Calculations on the surface reaction Al(CH3CH(CH2)CH3)Cl(ads) → AlCl(ads) + CH3CH(CH2)CH3(ads) on aluminum-terminated RuAl(100) with harmonic transition-state theory on optB88-vdW//rev-vdW-DF2 (remark: the same calculation in rev-vdW-DF2 missed its lab check on barriers) yield a log10 of the forward rate constant in s⁻¹ at 200 °C of 4.7, a log10 of the forward rate constant in s⁻¹ at 300 °C of 6.2, a log10 of the forward rate constant in s⁻¹ at 400 °C of 7.2 and a 300 °C reverse rate constant per site at unit coverages, log10(k/s⁻¹) of 7.8.

With ωB97M-V/SMD//B3LYP-D4, we obtain for the third intermediate in the aqueous cleavage of the Si-N bond of Si(NH2)2F-NHSiH3 (a cluster model of silicon nitride) by F⁻ (3 further explicit waters, etchant at 1 mol/L, associative path; at this point: adduct) a Wiberg bond order between the central Si and the leaving N of 0.58, a partial charge on the central Si from IAO population analysis of 1.81 e, an IAO charge q(N) of the leaving atom of -1.16 e and a Wiberg bond order (WBO) of the new silicon–oxygen bond of 0.58.

Calculations on interstitial Mg in wurtzite ZnO (P63mc) (in the growth that favours it most, with chemical potentials relative to the elements of -2.66 eV for Mg) with r2SCAN with HSE06 band edges (remark: a lower state may be missing; not checked against measurements) yield a defect formation energy ΔHD,q (q = +2, EF = EV) of -1.78 eV and an E_form (EF at midgap) of 0.76 eV.

With r2SCAN+rVV10, we obtain for a free-standing (111) slab of polar orthorhombic (Pca21) HfO2 with 3 cation layers (polar axis c, bare) (remark: not checked against measurements; includes the effect of the field from its faces' net charge) a surface excess energy per unit area relative to the parent crystal, averaged over both sides of 1.679 J/m2 and a relative energy with the bulk monoclinic (P21/c) phase set to zero of 829.4 meV per cation.

With HSE06 + Boltzmann transport with a constant mean free path, we obtain for AuCd3 (P63cm) (r2SCAN structure) (remark: the same calculation in r2SCAN missed its lab check) an ordinary RH (B ∥ a, B → 0, 295 K) of 2.96 ×10⁻¹⁰ m³/C, a low-field ordinary Hall coefficient RH at 295 K for B ∥ c of -2.46 ×10⁻¹⁰ m³/C and an ordinary RH at 295 K (low-field limit, directional average, negative if electron-like) of 1.15 ×10⁻¹⁰ m³/C.

Calculations on the reaction in which H2SO5 oxidizes the Si-Si bond of the silicon model cluster Si(SiH3)2(OH)-SiH3 in water (3 further explicit waters, etchant at 1 mol/L, its parts already together, multistep oxidation) with r2SCAN-D4/SMD//B3LYP-D4 (remark: this method missed its lab check) yield an activation free energy at 25 °C (largest rise from the reactants or any earlier minimum) of 70.0 kJ mol⁻¹ and a decadic logarithm of the Eyring–Polanyi rate per bond in s⁻¹ at 25 °C with the pre-formed etchant complex at 1 mol dm⁻³ of 0.5.

Calculations on the reaction BH2* → BH* + H* (decomposition of an adsorbed fragment; the group's H moves to a surface Si atom that is three or more bonds from its site, and its B atom bonds to a surface Si atom that is two bonds from its site) at the two atoms of one dimer (Si-BH2 and Si-H) on otherwise clean Si(001)-2×1 with one Ge atom occupying the closest equivalent top site that is not bonded to the site (2.36 nm² cell) with HSE06-D3(BJ)//r2SCAN+rVV10 (remark: not checked against measurements; a bare dimer is flat rather than buckled in some state; the surface rearranged as it relaxed) yield a ΔE_rxn of -0.45 eV and a ΔE_rxn, product at the best site found of -0.69 eV.

Calculations on the aqueous conversion of [Al(HO2)3(H2O)3] (octahedral, singlet, ligand bound by 3 O, protonated at O ×3) to [Al(HO2)2(H2O2)(OH)(H2O)2] (octahedral, singlet, ligand bound by 2 O and 1 OH, protonated at O ×3 and coordinated O) (balanced by liquid water; ligand, in any protonation state: peroxide) with PBE0-D3(BJ)/SMD//B3LYP-D4 with no outer waters (remark: not checked against measurements) yield a change in standard Gibbs free energy at 25 °C of -0.8 kJ mol⁻¹.

With rev-vdW-DF2, we obtain for C–B bond scission in BC* to give C* and B* on Ir(211) (remark: not checked against measurements) a reaction energy relative to isolated adsorbed species, without coadsorbate interactions of -0.31 eV.

With r2SCAN+rVV10, we obtain for one Pb atom on free-standing pristine monolayer 1T-HfS2 (where it lands, in a periodic sheet of 48 atoms) (remark: the spin state depends on the k-mesh) an energy of the highest occupied state referenced to the atom-side vacuum level of -4.42 eV and an E_LUMO − E_vac (atom side) of -4.32 eV.

Calculations on the reaction H2O* + Cl* → HCl* + OH* on the W(110) surface with harmonic transition-state theory on RPBE//rev-vdW-DF2 yield a log10 of the forward reaction rate per site in s⁻¹ at unit coverages and 200 °C of 0.3, a log10 of the forward reaction rate per site in s⁻¹ at unit coverages and 300 °C of 2.7, a log10 of the forward reaction rate per site in s⁻¹ at unit coverages and 400 °C of 4.3 and a 300 °C reverse rate constant per site at unit coverages, log10(k/s⁻¹) of 11.0.

Calculations on a single molybdenum adatom on Cu(100) whose surface layer is a quarter Mn with DFT (PBEsol) (remark: not checked against measurements; a lower route may have been missed; functionals disagree on its spin; the added element's arrangement is assumed) yield an activation energy for adatom exchange with a surface atom of 0.818 eV.